| Formula | System | Theory | Remark | Log10 of the forward rate constant in s⁻¹ (200 °C, per site at unit coverages) | Log10 of the forward rate constant in s⁻¹ (300 °C, per site at unit coverages) | Log10 of the forward rate constant in s⁻¹ (400 °C, per site at unit coverages) | Log10 of the backward rate constant in s⁻¹ (300 °C, per site at unit coverages) |
|---|---|---|---|---|---|---|---|
| conversion of adsorbed Mo(acac)2 and adsorbed O to adsorbed Mo(CH<sub>3</sub>C(O)CHC(CH<sub>2</sub>)O)(acac) and adsorbed OH on Mo(321) | acac: acetylacetonate | harmonic transition-state theory on rev-vdW-DF2 | this method missed its lab check on barriers | 3.2 | 4.8 | 6.0 | 4.3 |